First-principles data

Q: What does HSE06 give for the (11-20) surface of Pb2STe (R-3m) (4.4 Å film)?
A: The ionization energy is 5.20 eV.